DFT results

1. MnInCrS4 (Imma): r2SCAN meta-GGA hydrostatic pressure coefficient of the energy gap -19.5 meV/GPa, calculated V(dE_g/dV) 1.54 eV, calculated volume deformation potential of the minimum direct band gap 1.54 eV, fractional change in magnetic moment per fractional change in volume 0.28, bulk modulus B 79.3 GPa
2. AsSe2 (C2/m): r2SCAN+rVV10 hydrostatic pressure coefficient of the energy gap -59.2 meV/GPa, calculated V(dE_g/dV) 1.29 eV, bulk modulus B 21.7 GPa
3. Bi6ZrO8(PO4)2 (C2, No. 5): r2SCAN meta-GGA hydrostatic pressure coefficient of the energy gap -12.2 meV/GPa, calculated V(dE_g/dV) 0.72 eV, calculated volume deformation potential of the minimum direct band gap 0.72 eV, bulk modulus B 58.6 GPa
4. BaZn2F6 (P-31m, No. 162): r2SCAN meta-GGA hydrostatic pressure coefficient of the energy gap 31.8 meV/GPa, calculated V(dE_g/dV) -2.10 eV, calculated volume deformation potential of the minimum direct band gap -2.35 eV, bulk modulus B 65.9 GPa
5. Sr3O2(AsO4) (Cmc21, No. 36): r2SCAN meta-GGA hydrostatic pressure coefficient of the energy gap -7.3 meV/GPa, calculated V(dE_g/dV) 0.44 eV, calculated volume deformation potential of the minimum direct band gap 0.38 eV, fractional change in magnetic moment per fractional change in volume 0.14, bulk modulus B 60.7 GPa
6. thiospinel CoRh2S4: r2SCAN meta-GGA hydrostatic pressure coefficient of the energy gap -28.3 meV/GPa, calculated V(dE_g/dV) 2.99 eV, calculated volume deformation potential of the minimum direct band gap 3.18 eV, fractional change in magnetic moment per fractional change in volume 1.02, bulk modulus B 106 GPa
7. double perovskite Ca2LuNbO6: r2SCAN meta-GGA hydrostatic pressure coefficient of the energy gap 0.6 meV/GPa, calculated V(dE_g/dV) -0.09 eV, calculated volume deformation potential of the minimum direct band gap -0.09 eV, bulk modulus B 157 GPa
8. CaSF (I4/mmm): r2SCAN meta-GGA hydrostatic pressure coefficient of the energy gap 27.6 meV/GPa, calculated V(dE_g/dV) -1.83 eV, calculated volume deformation potential of the minimum direct band gap -1.83 eV, bulk modulus B 66.3 GPa
9. Tl4HgI6 (tetrathallium mercury hexaiodide) (P4/mnc, No. 128): r2SCAN+rVV10 hydrostatic pressure coefficient of the energy gap -158 meV/GPa, calculated V(dE_g/dV) 3.12 eV, calculated volume deformation potential of the minimum direct band gap 3.12 eV, bulk modulus B 19.7 GPa
10. Hg3HfO2F6 (R-3m, No. 166): r2SCAN+rVV10 hydrostatic pressure coefficient of the energy gap 21.8 meV/GPa, calculated V(dE_g/dV) -1.42 eV, calculated volume deformation potential of the minimum direct band gap -1.52 eV, bulk modulus B 65.2 GPa
11. C5H11MnNO6 (Cc, No. 9): r2SCAN+U+rVV10 hydrostatic pressure coefficient of the energy gap -164 meV/GPa, calculated V(dE_g/dV) 3.98 eV, calculated volume deformation potential of the minimum direct band gap 3.80 eV, fractional change in magnetic moment per fractional change in volume 0.02, bulk modulus B 24.3 GPa
12. CaS (calcium monosulfide) (P63/mmc, No. 194): r2SCAN meta-GGA hydrostatic pressure coefficient of the energy gap -27.0 meV/GPa, calculated V(dE_g/dV) 1.63 eV, calculated volume deformation potential of the minimum direct band gap 1.48 eV, bulk modulus B 60.3 GPa; vs experiment: CaS (Fm-3m): bulk modulus 64 GPa
13. GdCl3·6H2O (P2/c, No. 13): r2SCAN+rVV10 hydrostatic pressure coefficient of the energy gap 128 meV/GPa, calculated V(dE_g/dV) -3.37 eV, calculated volume deformation potential of the minimum direct band gap -3.38 eV, fractional change in magnetic moment per fractional change in volume 0.00, bulk modulus B 26.4 GPa
14. K6BaBr8 (Fm-3m): r2SCAN+rVV10 hydrostatic pressure coefficient of the energy gap 172 meV/GPa, calculated V(dE_g/dV) -2.36 eV, calculated volume deformation potential of the minimum direct band gap -2.36 eV, bulk modulus B 13.7 GPa
15. Al3BC (P63/mmc, No. 194): r2SCAN meta-GGA hydrostatic pressure coefficient of the energy gap 2.5 meV/GPa, calculated V(dE_g/dV) -0.38 eV, bulk modulus B 153 GPa
16. C8H9BrF3NO (P1, No. 1): r2SCAN+rVV10 hydrostatic pressure coefficient of the energy gap -36.0 meV/GPa, calculated V(dE_g/dV) 0.46 eV, calculated volume deformation potential of the minimum direct band gap 0.05 eV, bulk modulus B 12.8 GPa
17. Cs2Pb(NO3)2Cl2 (I41/amd, No. 141): r2SCAN meta-GGA hydrostatic pressure coefficient of the energy gap -206 meV/GPa, calculated V(dE_g/dV) 4.74 eV, calculated volume deformation potential of the minimum direct band gap 4.10 eV, bulk modulus B 23.0 GPa
18. Sr2CaO3 (P-3m1, No. 164): r2SCAN meta-GGA hydrostatic pressure coefficient of the energy gap -5.1 meV/GPa, calculated V(dE_g/dV) 0.51 eV, calculated volume deformation potential of the minimum direct band gap 1.03 eV, bulk modulus B 99.9 GPa
19. Nb4SiSe8 (R3m, No. 160): r2SCAN meta-GGA hydrostatic pressure coefficient of the energy gap -25.1 meV/GPa, calculated V(dE_g/dV) 1.76 eV, calculated volume deformation potential of the minimum direct band gap 1.68 eV, fractional change in magnetic moment per fractional change in volume 1.01, bulk modulus B 69.9 GPa
20. ordered ZrTe0.5S1.5 (C2/m, No. 12): r2SCAN+rVV10 hydrostatic pressure coefficient of the energy gap -75.6 meV/GPa, calculated V(dE_g/dV) 1.59 eV, calculated volume deformation potential of the minimum direct band gap 1.32 eV, bulk modulus B 21.0 GPa
21. RbScHBP2O9 (P-1): r2SCAN meta-GGA hydrostatic pressure coefficient of the energy gap 60.2 meV/GPa, calculated V(dE_g/dV) -3.39 eV, calculated volume deformation potential of the minimum direct band gap -3.64 eV, bulk modulus B 56.3 GPa
22. Ca2ZnZrS5 (Cmc21, No. 36): r2SCAN meta-GGA hydrostatic pressure coefficient of the energy gap -105 meV/GPa, calculated V(dE_g/dV) 4.24 eV, calculated volume deformation potential of the minimum direct band gap 4.05 eV, bulk modulus B 40.3 GPa
23. C2H3CuO2 (P21/m, No. 11): r2SCAN+rVV10 hydrostatic pressure coefficient of the energy gap -55.6 meV/GPa, calculated V(dE_g/dV) 0.90 eV, calculated volume deformation potential of the minimum direct band gap 0.58 eV, bulk modulus B 16.2 GPa
24. C28H34N4O2 (P-1, No. 2): r2SCAN+rVV10 hydrostatic pressure coefficient of the energy gap -73.3 meV/GPa, calculated V(dE_g/dV) 1.01 eV, calculated volume deformation potential of the minimum direct band gap 0.63 eV, bulk modulus B 13.8 GPa